[r2SCAN-D4//ωB97X-D3(BJ)] the reactant complex of the gas-phase reaction HfCpCl3 + SiCl(OSiH3)3 → HfCl4 + Si(OSiH3)3(cyclo[CHCHCHCHCH]), singlet; second reactant: a molecular model of a chloride; surface modeled: silica (remark: not checked against measurements): enthalpy at 298 K relative to the separated reactants = -21.1 kJ/mol
[PBE0-D3(BJ)//ωB97X-D3(BJ)] reactant complex of the gas-phase reaction Al(CH3CH(CH3)O)(CH3)2 + Si(OCH3)(OSiH3)3 → Al(OSi(OSiH3)3)(CH3CH(CH3)O)(CH3) + C2H6, singlet; second reactant: a molecular model of a methoxy group; surface modeled: silica (remark: not checked against measurements): enthalpy at 298 K relative to the separated reactants = -96.1 kJ/mol
[ωB97M-V//ωB97X-D3(BJ)] an intermediate of the gas-phase ligand exchange Rh(Me-amd)(CO)2 + AlH3 → RhH(CO)2 + AlH2(Me-amd), singlet, with both the old and the new bonds; Me-amd: N,N'-dimethylacetamidinate (remark: not checked against measurements): enthalpy at 298 K relative to the separated reactants = -209.7 kJ/mol
[ωB97M-V//ωB97X-D3(BJ)] intermediate species in the vapor-phase ligand exchange of TiI4 with Al(C2H5)3 producing Ti(C2H5)I3 and Al(C2H5)2I, total spin 0, having both the existing and the new bonds (remark: not checked against measurements): enthalpy at 298 K relative to the separated reactants = -37.0 kJ/mol
[ωB97M-V//ωB97X-D3(BJ)] reactant complex of the gas-phase reaction Al(CH3CH(CH3)O)(CH3)2 + cyclo[OSiH2OSiH2OSiH2OSiH2] → Al(OSiH2OSiH2OSiH2OSiH2OCH(CH3)2)(CH3)2, singlet; second reactant: a molecular model of a siloxane ring of four Si; surface modeled: silica (remark: not checked against measurements): enthalpy at 298 K relative to the separated reactants = -75.9 kJ/mol
[PBE0-D3(BJ)//ωB97X-D3(BJ)] intermediate species in the vapor-phase ligand exchange of TiBr4 with BH3 producing TiHBr3 and BH2Br, total spin 0, having both the existing and the new bonds (remark: not checked against measurements): enthalpy at 298 K relative to the separated reactants = -78.0 kJ/mol
[ωB97M-V//ωB97X-D3(BJ)] the reactant complex of the gas-phase ligand exchange MoH2Cp2 + AlCl3 → MoHCp2Cl + AlHCl2, singlet (remark: not checked against measurements): enthalpy at 298 K relative to the separated reactants = -142.3 kJ/mol
[r2SCAN-D4//ωB97X-D3(BJ)] intermediate species in the vapor-phase ligand exchange of MoOCl3 with AlH(CH3)2 producing MoH(O)Cl2 and Al(CH3)2Cl, doublet, with both the old and the new bonds (remark: not checked against measurements): enthalpy at 298 K relative to the separated reactants = -159.5 kJ/mol
[PW6B95-D3(BJ)//ωB97X-D3(BJ)] the reactant complex of the gas-phase abstraction In(CH3)3 + Cl → In(CH2)(CH3)2 + HCl, doublet (remark: not checked against measurements): enthalpy at 298 K relative to the separated reactants = -182.7 kJ/mol
[ωB97M-V//ωB97X-D3(BJ)] product complex of the gas-phase protolysis Ta((CH3)3CN)(N(CH3)2)3 + HCl → Ta((CH3)3CN)(N(CH3)2)2Cl + HN(CH3)2, spin singlet (remark: not checked against measurements): enthalpy at 298 K relative to the separated reactants = -156.0 kJ/mol
[PBE0-D3(BJ)//ωB97X-D3(BJ)] product complex of the gas-phase reaction Ru(C2H5)Cp(CO)2 + SiH(OSiH3)3 → RuHCp(CO)2 + Si(OSiH3)3(CH2CH3), singlet; second reactant: a molecular model of a hydride; surface modeled: silica (remark: not checked against measurements): enthalpy at 298 K relative to the separated reactants = -107.9 kJ/mol
[r2SCAN-D4//ωB97X-D3(BJ)] an intermediate of the gas-phase oxidative addition Cu(hfac) + Si2H6 → Cu(SiH3)2(hfac), singlet, with both the old and the new bonds; hfac: hexafluoroacetylacetonate (remark: not checked against measurements): enthalpy at 298 K relative to the separated reactants = -136.1 kJ/mol
[ωB97M-V//ωB97X-D3(BJ)] the reactant complex of the gas-phase protolysis NbI5 + HCOOH → Nb(HCOO)I4 + HI, singlet (remark: not checked against measurements): enthalpy at 298 K relative to the separated reactants = -65.1 kJ/mol
[r2SCAN-D4//ωB97X-D3(BJ)] pre-reaction complex of the gas-phase ligand exchange SiH2I2 + Al(C2H5)3 → SiHI2CH2CH3 + AlH(C2H5)2, spin singlet (remark: not checked against measurements): enthalpy at 298 K relative to the separated reactants = -24.0 kJ/mol
[PBE0-D3(BJ)//ωB97X-D3(BJ)] the reactant complex of the gas-phase ligand exchange SnCl2 + Zn(C2H5)2 → Sn(C2H5)Cl + Zn(C2H5)Cl, singlet (remark: not checked against measurements): enthalpy at 298 K relative to the separated reactants = -37.7 kJ/mol
[r2SCAN-D4//ωB97X-D3(BJ)] the reactant complex of the gas-phase oxidative addition Pt(CH3)2 + N2H4 → Pt(CH3)2(NH2)2, singlet (remark: not checked against measurements): enthalpy at 298 K relative to the separated reactants = -99.3 kJ/mol
[PBE0-D3(BJ)//ωB97X-D3(BJ)] product complex of the gas-phase protolysis Ru(EtCp)2 + CH3OH → Ru(CH3O)(EtCp) + EtCpH, singlet; EtCpH: 1-ethylcyclopentadiene (remark: not checked against measurements): enthalpy at 298 K relative to the separated reactants = 125.8 kJ/mol
[PW6B95-D3(BJ)//ωB97X-D3(BJ)] reactant complex of the gas-phase reaction Hf(CH3)2Cp2 + Si(OH)2(OSiH3)2 → Hf(OSi(OH)(OSiH3)2)(CH3)Cp2 + CH4, singlet; second reactant: a molecular model of a geminal silanol; surface modeled: silica (remark: not checked against measurements): enthalpy at 298 K relative to the separated reactants = -32.9 kJ/mol
[PW6B95-D3(BJ)//ωB97X-D3(BJ)] intermediate of the gas-phase ligand exchange Mo(N(CH3)2)4 + SiH2Cl2 → Mo(N(CH3)2)3Cl + SiH2ClN(CH3)2, singlet, containing both reactant and product bonds, off the reaction pathway (remark: not checked against measurements): enthalpy at 298 K relative to the separated reactants = -34.7 kJ/mol
[PBE0-D3(BJ)//ωB97X-D3(BJ)] product complex for the gas-phase ligand-exchange reaction WOCl4 + Al(C2H5)3 → WO(C2H5)Cl3 + Al(C2H5)2Cl, spin singlet (remark: not checked against measurements): enthalpy at 298 K relative to the separated reactants = -159.8 kJ/mol
[ωB97M-V//ωB97X-D3(BJ)] reactant complex of the gas-phase protolysis Pt(CH3)2(cod) + HCl → Pt(CH3)(cod)Cl + CH4, singlet; cod: 1,5-cyclooctadiene (remark: not checked against measurements): enthalpy at 298 K relative to the separated reactants = -27.2 kJ/mol
[ωB97M-V//ωB97X-D3(BJ)] product complex of the gas-phase protolysis RuCp2 + CH3OH → Ru(CH3O)Cp + CpH, spin singlet (remark: not checked against measurements): enthalpy at 298 K relative to the separated reactants = 151.6 kJ/mol
[PW6B95-D3(BJ)//ωB97X-D3(BJ)] product complex of the gas-phase ligand exchange Cu(dmap)2 + AlH3 → CuH(dmap) + AlH2(dmap), doublet; dmap: 1-dimethylamino-2-propoxide (remark: not checked against measurements): enthalpy at 298 K relative to the separated reactants = -280.8 kJ/mol
[ωB97M-V//ωB97X-D3(BJ)] intermediate species in the vapor-phase ligand exchange of RhCl3 with Al(CH3)3 producing Rh(CH3)Cl2 and Al(CH3)2Cl, singlet, containing both reactant and product bonds, off the reaction pathway (remark: not checked against measurements; a ground state's spin is unsure): enthalpy at 298 K relative to the separated reactants = -188.2 kJ/mol
[PBE0-D3(BJ)//ωB97X-D3(BJ)] product complex for the gas-phase ligand-exchange reaction SiHCl3 + AlH(CH3)2 → SiH2Cl2 + Al(CH3)2Cl, spin singlet (remark: not checked against measurements): enthalpy at 298 K relative to the separated reactants = -111.7 kJ/mol
[PW6B95-D3(BJ)//ωB97X-D3(BJ)] post-reactive complex for InCl3 + Si2H6 → In(SiH3)Cl2 + SiH3Cl (silylation, gas phase), spin singlet (remark: not checked against measurements): enthalpy at 298 K relative to the separated reactants = -68.5 kJ/mol
[ωB97M-V//ωB97X-D3(BJ)] the reactant complex of the gas-phase ligand exchange TaCl5 + SiH3N(CH3)2 → Ta(N(CH3)2)Cl4 + SiH3Cl, singlet (remark: not checked against measurements): enthalpy at 298 K relative to the separated reactants = -88.2 kJ/mol
[ωB97M-V//ωB97X-D3(BJ)] precursor complex for gas-phase formation of MoO(CH3O)(OH)Cl2 by addition of MoO2Cl2 and CH3OH, spin singlet (remark: not checked against measurements): enthalpy at 298 K relative to the separated reactants = -47.9 kJ/mol
[ωB97M-V//ωB97X-D3(BJ)] reactant complex of the gas-phase abstraction Ru(dmbd)(CO)3 + OH → Ru(CH3C(CH2)C(CH2)CH2)(CO)3 + H2O, doublet; dmbd: 2,3-dimethylbutadiene (remark: not checked against measurements): enthalpy at 298 K relative to the separated reactants = -51.5 kJ/mol
[r2SCAN-D4//ωB97X-D3(BJ)] product-complex minimum on the gas-phase potential energy surface for the protolysis HfF4 + HCl → HfClF3 + HF, spin singlet (remark: not checked against measurements): enthalpy at 298 K relative to the separated reactants = -17.0 kJ/mol
[PBE0-D3(BJ)//ωB97X-D3(BJ)] the reactant complex of the gas-phase reaction HN(CH3)2 + Si(O)(OSiH3)3 → CH3NHCH2 + Si(OH)(OSiH3)3, doublet; second reactant: a molecular model of a non-bridging oxygen, which is an Si-O radical; surface modeled: silica (remark: not checked against measurements): enthalpy at 298 K relative to the separated reactants = -82.5 kJ/mol
[ωB97M-V//ωB97X-D3(BJ)] pre-reaction complex of the gas-phase oxidative addition Ni(PF3)3 + H2O → NiH(OH)(PF3)3, spin singlet (remark: not checked against measurements): enthalpy at 298 K relative to the separated reactants = -48.5 kJ/mol